Calculated properties

r²SCAN+D3(BJ) run on triclinic C16H14IN3S2 (space group No. 1), P = 3 GPa finished: longest H bond length in the first coordination shell = 1.089 Å, (V − V0)/V0 = -14.58 %
r2SCAN run on CuGePSe (space group R3m), +1.5% biaxial strain in the (10-10) plane finished: volume = 20.6 A^3/atom